First-principles data

We ran r²SCAN on LiIr3 in Imm2 (remark: not checked against measurements) and found that its open Fermi surface sheets as a percentage of total Fermi surface area is 90 % and its fraction of the total Fermi surface area in closed hole pockets is 9 %.